DFT results

- ScPtAl (space group P-62m): DFT-r2SCAN cell volume per atom 17.5 Å^3/atom
- rhombohedral Li2Nb3S6 (space group R3m): DFT-r2SCAN ρ 4.28 g cm⁻³, formation energy ΔE_cp relative to the most competing phases 28 meV/atom, cohesive energy 5.08 eV/atom, N(E_F) 0.28 per eV per atom